{"compound": "CoPdGe₄", "space_group": "R3̄m", "system": "under biaxial strain of -3% in the (0001) plane", "method": "r²SCAN", "cell parameter a [angstrom]": 3.919, "lattice parameter c [angstrom]": 21.80, "crystallographic density Dx [g/cm3]": 7.831, "average nearest-neighbor distance [angstrom]": 2.444, "smallest first-neighbour distance of cobalt [angstrom]": 2.413, "maximum distance from Co to its first-shell neighbors [angstrom]": 2.428}